Relaxed structures from a DFT study of Mn substituting for Ru at the coincidence interface of RuAl(110) with Si-terminated 3C-SiC(111)

They can include metastable forms and reference structures, such as a clean host or a free molecule. Learned potentials proposed many of the starting structures, and made any amorphous part.

A periodic cell (Al78C80MnRu77Si80, net moment 3.9 μB), relaxed in r2SCAN with the first 66 atoms held:
316
Lattice="-8.9482 8.4365 0 -5.9655 -12.6547 0 -0.5415 -0.1772 22.9711" pbc="T T T"
Si -8.289 -10.577 20.204
Si -5.266 -9.76 20.234
Si -10.53 -8.459 20.198
Si -4.512 -6.818 20.2
Si -12.781 -6.377 20.186
Si -9.772 -5.571 20.23
Si -6.78 -4.674 20.187
Si -14.988 -4.277 20.176
Si -3.815 -3.89 20.176
Si -11.979 -3.455 20.225
Si -9.026 -2.583 20.207
Si -6.049 -1.75 20.206
Si -3.044 -0.958 20.249
Si -11.249 -0.465 20.199
Si -8.294 0.38 20.213
Si -5.274 1.254 20.211
Si -10.504 2.497 20.154
Si -7.533 3.328 20.23
Si -9.776 5.386 20.202
Si -7.515 -7.658 20.253
C -7.003 -9.369 20.807
C -9.242 -7.257 20.842
C -3.278 -5.556 20.793
C -11.516 -5.171 20.834
C -8.513 -4.281 20.769
C -5.529 -3.414 20.829
C -2.553 -2.675 20.818
C -10.742 -2.168 20.755
C -12.961 -0.067 20.777
C -10.011 0.809 20.804
C -7.011 1.589 20.839
C -9.258 3.713 20.79
C -6.299 4.602 20.774
C -8.579 6.693 20.828
C -6.235 -6.356 20.936
C -13.73 -3.068 20.883
C -7.768 -1.312 20.882
C -4.812 -0.457 20.858
C -1.851 0.372 20.894
C -4.04 2.533 20.858
Ru -6.372 -0.106 22.499
Ru -6.388 -4.475 22.636
Ru -15.377 -4.432 22.608
Ru -3.488 -0.151 22.619
Ru -9.481 -8.559 22.699
Ru -6.478 -8.618 22.744
Ru -3.326 -4.41 22.695
Ru -9.369 -4.341 22.678
Ru -9.439 -0.077 22.74
Al -11.008 1.851 22.734
Al -10.937 -6.439 22.801
Ru -12.351 -4.352 22.76
Al -4.968 -2.362 22.795
Al -2.024 -2.256 22.817
Al -10.909 -2.214 22.808
Al -7.884 -2.237 22.832
Al -7.847 1.945 22.787
Ru -6.439 4.141 22.818
Al -7.944 6.161 22.79
Al -7.885 -10.7 22.891
Al -7.975 -6.51 22.857
Al -4.991 -6.472 22.894
Al -13.923 -2.303 22.874
Ru -12.575 -0.149 22.872
Al -4.851 2.02 22.853
Ru -9.382 3.953 22.886
Al -7.366 -4.183 1.831
Al -4.385 -4.203 1.836
Ru -5.876 -2.085 1.835
Ru -8.895 2.179 1.822
Ru -8.882 6.322 1.832
Ru -5.902 -10.547 1.911
Al -10.315 -8.412 1.907
Al -7.411 -8.41 1.865
Ru -11.855 -6.304 1.893
Ru -8.894 -6.271 1.887
Ru -5.914 -6.303 1.928
Al -13.355 -4.202 1.899
Al -10.398 -4.169 1.911
Ru -11.869 -2.058 1.887
Ru -8.865 -2.085 1.858
Ru -2.929 -2.063 1.863
Al -10.325 0.02 1.907
Al -7.37 0.028 1.859
Al -4.415 0.019 1.851
Al -1.393 0.002 1.889
Ru -11.861 2.103 1.898
Ru -5.873 2.127 1.855
Ru -2.891 2.097 1.906
Al -4.476 -8.421 1.987
Al -7.345 4.246 1.989
Al -10.448 4.254 1.952
Al -7.367 -10.542 4.043
Ru -8.855 -8.427 3.993
Ru -5.919 -8.424 4.027
Al -10.363 -6.304 4.002
Al -7.394 -6.298 4.006
Al -4.391 -6.311 4.023
Ru -14.837 -4.209 3.996
Ru -11.872 -4.198 3.996
Ru -8.866 -4.181 3.969
Ru -5.881 -4.188 3.96
Ru -2.933 -4.194 4
Al -13.353 -2.083 4.033
Al -10.371 -2.078 3.994
Al -7.374 -2.078 3.982
Al -4.39 -2.08 4
Al -1.414 -2.092 3.998
Ru -11.854 0.03 4.015
Ru -8.867 0.035 3.978
Ru -5.888 0.021 3.958
Ru -2.899 0.013 3.99
Al -10.361 2.135 4.005
Al -7.401 2.134 3.979
Al -4.392 2.122 4.011
Ru -8.892 4.237 3.999
Ru -5.87 4.231 3.999
Al -7.404 6.337 3.982
Al -10.348 -8.421 6.088
Al -7.38 -8.427 6.128
Al -4.398 -8.411 6.118
Ru -11.891 -6.304 6.076
Ru -8.86 -6.305 6.091
Ru -5.878 -6.312 6.115
Al -13.36 -4.187 6.11
Al -10.358 -4.197 6.053
Al -7.38 -4.195 6.058
Al -4.388 -4.199 6.104
Ru -11.852 -2.074 6.138
Ru -8.883 -2.082 6.092
Ru -5.876 -2.097 6.096
Ru -2.882 -2.095 6.143
Al -10.365 0.03 6.103
Al -7.382 0.021 6.075
Al -4.387 0.01 6.068
Al -1.401 0.015 6.115
Ru -11.845 2.146 6.144
Ru -8.886 2.143 6.134
Ru -5.903 2.124 6.088
Ru -2.896 2.112 6.133
Al -10.37 4.24 6.114
Al -7.392 4.228 6.068
Ru -8.87 6.338 6.145
Ru -5.877 -10.525 6.17
Al -10.391 -6.32 8.089
Al -7.392 -2.091 8.136
Ru -5.857 -0.005 8.146
Al -4.427 2.12 8.139
Al -7.373 -10.55 8.248
Ru -8.868 -8.375 8.236
Al -7.353 -6.319 8.182
Ru -14.829 -4.242 8.249
Ru -11.815 -4.199 8.17
Ru -8.885 -4.24 8.18
Ru -5.905 -4.239 8.181
Al -4.371 -2.127 8.221
Al -10.377 -2.049 8.232
Ru -8.872 0.046 8.197
Ru -2.909 -0.035 8.236
Ru -11.866 0.087 8.25
Al -7.377 2.125 8.221
Ru -5.918 4.246 8.152
Ru -8.852 4.266 8.234
Ru -5.884 -8.384 8.26
Al -4.396 -6.297 8.267
Ru -2.886 -4.192 8.271
Al -13.305 -2.079 8.275
Al -1.398 -2.099 8.334
Al -10.349 2.15 8.309
Al -7.358 6.368 8.293
Al -10.442 -8.535 10.124
Al -4.492 -4.198 10.147
Al -7.349 -8.608 10.236
Al -13.187 -4.153 10.191
Al -10.335 -4.064 10.214
Al -7.422 -4.117 10.152
Al -7.298 0.016 10.181
Al -10.386 0.08 10.234
Al -10.245 4.203 10.224
Al -7.341 4.264 10.204
Al -4.416 -8.445 10.286
Mn -8.967 -6.372 10.333
Ru -8.84 -2.058 10.293
Ru -5.929 -2.091 10.255
Al -4.416 -0.088 10.271
Al -1.462 0.027 10.254
Ru -5.804 2.05 10.327
Ru -2.951 2.085 10.326
Ru -5.836 -10.592 10.371
Ru -11.665 -6.335 10.362
Ru -11.801 -2.044 10.466
Ru -8.783 2.074 10.528
Ru -12.001 2.211 10.652
Ru -6.195 -6.308 10.838
Ru -8.757 6.532 10.789
Ru -2.861 -2.304 10.857
Si -12.728 -6.377 12.55
Si -10.407 2.405 12.528
Si -8.32 -10.535 12.603
Si -5.377 -9.776 12.591
Si -4.514 -6.832 12.606
Si -9.846 -5.487 12.608
Si -15.013 -4.187 12.628
Si -3.862 -3.78 12.644
Si -12.02 -3.289 12.64
Si -9.059 -2.531 12.619
Si -6.077 -1.652 12.572
Si -11.33 -0.583 12.639
Si -5.368 1.328 12.619
Si -7.611 3.255 12.619
Si -10.584 -8.476 12.66
Si -7.575 -7.596 12.679
Si -6.814 -4.634 12.67
Si -3.127 -0.771 12.7
Si -8.345 0.485 12.65
Si -9.815 5.435 12.663
C -3.286 -5.507 13.125
C -6.283 -6.349 13.208
C -2.597 -2.519 13.211
C -8.534 6.722 13.17
C -7.082 -9.285 13.3
C -9.316 -7.188 13.255
C -11.56 -5.046 13.255
C -8.555 -4.245 13.265
C -5.573 -3.376 13.278
C -13.766 -2.983 13.326
C -7.802 -1.248 13.261
C -4.849 -0.385 13.288
C -13.055 -0.077 13.277
C -1.831 0.425 13.291
C -10.089 0.743 13.308
C -4.082 2.521 13.338
C -9.325 3.76 13.293
C -6.356 4.582 13.263
C -10.742 -2.167 13.412
C -7.073 1.652 13.386
Si -3.306 -5.539 15.101
Si -8.546 6.706 15.132
Si -7.069 -9.3 15.18
Si -9.299 -7.202 15.168
Si -6.293 -6.368 15.158
Si -11.541 -5.084 15.152
Si -8.55 -4.248 15.163
Si -5.569 -3.394 15.16
Si -13.772 -2.985 15.189
Si -2.603 -2.548 15.157
Si -10.769 -2.153 15.237
Si -7.804 -1.276 15.161
Si -4.834 -0.417 15.173
Si -13.033 -0.058 15.162
Si -1.837 0.408 15.178
Si -10.052 0.778 15.177
Si -7.061 1.658 15.22
Si -4.075 2.51 15.203
Si -9.308 3.753 15.165
Si -6.328 4.593 15.154
C -5.042 -5.105 15.734
C -11.049 4.185 15.745
C -6.558 -10.994 15.807
C -8.789 -8.881 15.823
C -5.808 -8.052 15.796
C -11.041 -6.784 15.77
C -8.03 -5.947 15.773
C -13.282 -4.691 15.78
C -10.276 -3.857 15.827
C -7.296 -2.984 15.783
C -4.321 -2.127 15.778
C -12.519 -1.736 15.819
C -1.336 -1.307 15.76
C -9.523 -0.887 15.831
C -6.553 -0.034 15.831
C -3.565 0.811 15.819
C -11.788 1.219 15.766
C -8.811 2.064 15.801
C -5.81 2.922 15.823
C -8.06 5.019 15.773
Si -6.552 -10.997 17.69
Si -8.784 -8.883 17.709
Si -5.796 -8.063 17.7
Si -11.033 -6.793 17.673
Si -8.03 -5.956 17.685
Si -5.046 -5.115 17.651
Si -13.269 -4.69 17.674
Si -10.273 -3.852 17.71
Si -7.291 -2.991 17.677
Si -4.315 -2.148 17.681
Si -12.508 -1.735 17.7
Si -1.334 -1.32 17.679
Si -9.523 -0.884 17.697
Si -6.548 -0.033 17.707
Si -3.564 0.806 17.704
Si -11.773 1.212 17.664
Si -8.789 2.059 17.683
Si -5.801 2.924 17.695
Si -11.037 4.171 17.657
Si -8.049 5.007 17.676
C -8.282 -10.59 18.323
C -5.29 -9.766 18.323
C -10.52 -8.471 18.304
C -7.515 -7.63 18.339
C -4.552 -6.796 18.3
C -12.778 -6.378 18.293
C -9.77 -5.55 18.32
C -6.773 -4.694 18.284
C -15.012 -4.264 18.295
C -3.818 -3.846 18.275
C -12.02 -3.442 18.316
C -9.01 -2.58 18.315
C -6.041 -1.731 18.318
C -3.067 -0.897 18.334
C -11.257 -0.469 18.292
C -8.279 0.372 18.324
C -5.289 1.232 18.326
C -10.528 2.477 18.271
C -7.537 3.312 18.312
C -9.783 5.423 18.288

A slab (Al78C80MnRu77Si80, net moment 13.3 μB), relaxed in r2SCAN with the first 66 atoms held:
316
Lattice="-8.9482 8.4365 0 -5.9655 -12.6547 0 0 0 33.66" pbc="T T F"
Si -3.815 -3.89 14.043
Si -0.074 -0.059 14.044
Si -10.504 2.497 14.022
Si -5.266 -9.76 14.102
Si -7.515 -7.658 14.121
Si -4.512 -6.818 14.068
Si -9.772 -5.571 14.098
Si -6.78 -4.674 14.054
Si -11.979 -3.455 14.092
Si -9.026 -2.583 14.074
Si -6.049 -1.75 14.074
Si -3.044 -0.958 14.117
Si -11.249 -0.465 14.066
Si -8.294 0.38 14.081
Si -5.274 1.254 14.079
Si -2.323 2.077 14.072
Si -7.533 3.328 14.097
Si -4.564 4.195 14.066
Si -9.776 5.386 14.07
Si -6.815 6.277 14.053
C -4.012 -8.504 14.644
C -8.513 -4.281 14.636
C -10.742 -2.168 14.622
C -6.299 4.602 14.642
C -7.003 -9.369 14.675
C -9.242 -7.257 14.709
C -3.278 -5.556 14.661
C -11.516 -5.171 14.701
C -5.529 -3.414 14.696
C -2.553 -2.675 14.686
C -7.768 -1.312 14.749
C -4.812 -0.457 14.726
C -10.011 0.809 14.672
C -7.011 1.589 14.706
C -4.04 2.533 14.726
C -9.258 3.713 14.658
C -8.579 6.693 14.696
C -6.235 -6.356 14.803
C -13.73 -3.068 14.751
C -1.851 0.372 14.762
Ru -6.372 -0.106 16.366
Ru -6.388 -4.475 16.504
Ru -9.369 -4.341 16.546
Ru -3.488 -0.151 16.487
Ru -0.463 -0.214 16.475
Ru -9.481 -8.559 16.567
Ru -6.478 -8.618 16.611
Ru -12.351 -4.352 16.628
Ru -3.326 -4.41 16.563
Ru -9.439 -0.077 16.608
Al -11.008 1.851 16.601
Al -7.975 -6.51 16.725
Al -10.937 -6.439 16.668
Al -4.968 -2.362 16.663
Al -13.923 -2.303 16.742
Al -2.024 -2.256 16.685
Al -10.909 -2.214 16.676
Al -7.884 -2.237 16.699
Ru -12.575 -0.149 16.739
Al -7.847 1.945 16.654
Al -4.851 2.02 16.721
Ru -6.439 4.141 16.685
Al -7.944 6.161 16.658
Al -7.885 -10.7 16.758
Al -4.991 -6.472 16.762
Ru -9.382 3.953 16.754
Si -5.338 -9.701 6.504
Si -7.564 -7.611 6.519
Si -4.591 -6.765 6.51
Si -9.779 -5.51 6.52
Si -6.808 -4.666 6.521
Si -3.834 -3.812 6.505
Si -9.023 -2.555 6.514
Si -6.063 -1.706 6.511
Si -3.094 -0.865 6.515
Si -11.295 -0.419 6.507
Si -0.131 -0.042 6.513
Si -8.303 0.4 6.506
Si -5.321 1.243 6.514
Si -2.344 2.082 6.515
Si -10.543 2.509 6.501
Si -7.565 3.346 6.508
Si -4.574 4.193 6.519
Si -9.809 5.456 6.513
Si -6.838 6.286 6.514
Si -12.04 -3.395 6.851
C -7.062 -9.308 7.13
C -4.078 -8.464 7.121
C -9.297 -7.197 7.138
C -6.317 -6.358 7.139
C -3.332 -5.513 7.108
C -11.534 -5.098 7.105
C -8.546 -4.247 7.134
C -5.566 -3.402 7.124
C -13.781 -2.98 7.093
C -2.586 -2.557 7.127
C -10.78 -2.133 7.096
C -7.798 -1.291 7.132
C -4.82 -0.448 7.135
C -1.841 0.392 7.139
C -10.038 0.814 7.122
C -7.056 1.657 7.125
C -4.071 2.503 7.135
C -9.296 3.766 7.12
C -6.311 4.609 7.123
C -8.556 6.716 7.133
Si -7.054 -9.307 9.032
Si -4.072 -8.467 9.028
Si -9.287 -7.205 9.039
Si -6.307 -6.364 9.038
Si -3.326 -5.519 9.012
Si -8.535 -4.254 9.041
Si -5.557 -3.409 9.026
Si -2.583 -2.567 9.027
Si -7.787 -1.297 9.032
Si -4.814 -0.453 9.035
Si -1.84 0.384 9.039
Si -10.035 0.814 9.023
Si -7.051 1.654 9.026
Si -4.067 2.498 9.037
Si -9.293 3.757 9.02
Si -6.312 4.6 9.026
Si -8.555 6.705 9.037
Si -11.528 -5.101 9.066
Si -13.776 -2.983 9.06
Si -10.773 -2.138 9.063
C -6.555 -11.005 9.649
C -11.028 -6.79 9.648
C -5.056 -5.104 9.639
C -13.27 -4.681 9.648
C -2.078 -4.262 9.636
C -12.514 -1.73 9.646
C -9.524 -0.882 9.638
C -11.771 1.224 9.634
C -8.784 2.065 9.641
C -5.801 2.913 9.646
C -8.043 5.014 9.647
C -8.781 -8.895 9.661
C -5.801 -8.059 9.658
C -8.041 -5.947 9.662
C -10.274 -3.838 9.66
C -7.288 -2.992 9.652
C -4.313 -2.146 9.654
C -1.337 -1.307 9.659
C -6.545 -0.036 9.657
C -3.565 0.803 9.664
Si -5.048 -5.112 11.533
Si -2.075 -4.268 11.533
Si -9.524 -0.885 11.546
Si -11.764 1.212 11.535
Si -8.776 2.058 11.541
Si -5.797 2.916 11.546
Si -8.044 5.001 11.55
Si -6.544 -11.003 11.556
Si -8.778 -8.89 11.566
Si -5.79 -8.066 11.565
Si -11.029 -6.793 11.555
Si -8.032 -5.955 11.564
Si -13.264 -4.684 11.553
Si -10.27 -3.842 11.575
Si -7.284 -2.996 11.551
Si -4.31 -2.156 11.552
Si -12.502 -1.734 11.561
Si -1.335 -1.32 11.559
Si -6.543 -0.034 11.559
Si -3.561 0.801 11.565
C -3.81 -3.849 12.146
C -11.251 -0.473 12.144
C -10.515 2.471 12.134
C -5.283 -9.77 12.176
C -7.514 -7.635 12.196
C -4.548 -6.798 12.163
C -9.774 -5.544 12.182
C -6.776 -4.695 12.159
C -12.014 -3.436 12.172
C -9.008 -2.576 12.166
C -6.039 -1.73 12.176
C -3.068 -0.897 12.201
C -0.092 -0.045 12.161
C -8.276 0.367 12.167
C -5.286 1.23 12.178
C -2.311 2.061 12.175
C -7.527 3.307 12.17
C -4.55 4.178 12.154
C -9.775 5.423 12.16
C -6.809 6.278 12.154
Ru -6.449 -10.722 18.744
Al -7.959 -8.583 18.707
Ru -12.399 -6.478 18.74
Ru -3.46 -6.503 18.742
Ru -9.44 -6.444 18.727
Al -13.897 -4.378 18.741
Al -7.915 -4.359 18.679
Al -4.936 -4.379 18.679
Ru -9.409 -2.264 18.698
Ru -6.423 -2.258 18.672
Ru -12.409 -2.237 18.723
Ru -3.475 -2.239 18.696
Al -10.871 -0.156 18.744
Al -4.961 -0.155 18.698
Al -1.945 -0.174 18.73
Al -7.914 -0.148 18.705
Ru -3.437 1.927 18.741
Ru -9.438 2 18.664
Ru -6.418 1.952 18.695
Ru -9.422 6.147 18.677
Al -5.023 -8.594 18.826
Ru -6.463 -6.477 18.767
Al -10.939 -4.346 18.76
Al -10.99 4.078 18.791
Al -7.882 4.072 18.831
Al -4.9 4.069 18.75
Ru -9.409 -8.586 20.844
Al -10.908 -6.475 20.846
Ru -12.411 -4.372 20.849
Ru -9.416 -4.358 20.836
Ru -6.439 -4.362 20.812
Ru -3.485 -4.37 20.844
Al -13.892 -2.258 20.837
Al -10.909 -2.255 20.829
Al -7.923 -2.254 20.818
Al -4.954 -2.255 20.826
Al -1.974 -2.266 20.819
Ru -3.46 -0.164 20.837
Ru -0.472 -0.165 20.836
Ru -9.412 -0.143 20.825
Ru -6.437 -0.149 20.816
Al -10.906 1.961 20.832
Al -7.943 1.962 20.802
Al -4.936 1.951 20.845
Ru -9.432 4.066 20.845
Al -7.931 6.165 20.833
Al -7.937 -10.716 20.862
Ru -6.477 -8.594 20.872
Al -7.952 -6.468 20.854
Al -4.955 -6.485 20.858
Ru -12.4 -0.145 20.854
Ru -6.414 4.059 20.862
Ru -6.421 -10.7 22.942
Al -4.951 -8.58 22.95
Al -13.897 -4.379 22.948
Al -10.913 -4.366 22.944
Al -7.926 -4.364 22.939
Al -4.963 -4.375 22.947
Ru -9.425 -2.258 22.946
Ru -6.436 -2.261 22.95
Ru -3.462 -2.27 22.95
Al -7.93 -0.157 22.935
Al -10.908 -0.149 22.943
Ru -6.46 1.956 22.927
Al -10.916 4.063 22.943
Al -7.935 4.074 22.941
Ru -9.437 6.174 22.942
Al -7.953 -8.592 22.988
Ru -12.397 -6.479 22.951
Ru -9.424 -6.471 22.966
Ru -6.453 -6.477 22.963
Ru -3.45 -6.477 22.957
Ru -12.406 -2.258 22.959
Al -4.941 -0.15 22.954
Al -1.981 -0.151 22.957
Ru -9.416 1.956 22.954
Ru -3.459 1.955 22.972
Al -4.926 4.064 22.971
Al -7.874 -10.696 24.992
Ru -6.436 -8.577 25.048
Ru -12.408 -4.367 25.041
Ru -9.428 -4.368 25.035
Ru -6.443 -4.369 25.043
Ru -3.451 -4.37 25.032
Ru -9.423 -0.155 25.036
Ru -6.445 -0.165 25.035
Ru -0.475 -0.158 25.036
Ru -12.405 -0.147 25.04
Al -5.012 1.952 24.985
Ru -9.419 4.065 25.041
Ru -6.445 4.073 25.035
Al -7.934 6.177 25.031
Al -10.918 -6.478 25.071
Al -7.939 -6.479 25.082
Al -4.946 -6.474 25.056
Al -13.907 -2.256 25.076
Al -10.92 -2.259 25.065
Al -7.937 -2.264 25.052
Al -4.945 -2.262 25.069
Al -1.966 -2.261 25.06
Ru -3.457 -0.112 25.136
Al -10.903 1.957 25.065
Al -7.92 1.952 25.069
Ru -9.429 -8.634 25.151
Al -4.957 -8.582 27.131
Ru -3.449 -6.48 27.146
Al -10.93 -4.355 27.129
Al -7.959 -4.384 27.131
Al -4.921 -4.356 27.126
Al -13.925 -4.323 27.123
Ru -9.427 -2.261 27.148
Al -5.031 -0.267 27.141
Al -10.912 -0.153 27.121
Al -7.921 -0.157 27.123
Al -1.874 -0.248 27.141
Al -7.907 4.023 27.123
Al -10.9 4.054 27.126
Al -5.049 4.167 27.148
Ru -9.374 6.137 27.146
Ru -6.543 -10.681 27.158
Al -7.851 -8.469 27.154
Ru -9.446 -6.455 27.173
Ru -12.462 -6.437 27.151
Ru -6.404 -6.428 27.165
Ru -6.475 -2.31 27.158
Ru -3.439 -2.281 27.164
Ru -12.419 -2.247 27.162
Ru -9.408 1.945 27.158
Ru -6.341 1.941 27.152
Mn -3.461 1.958 27.198
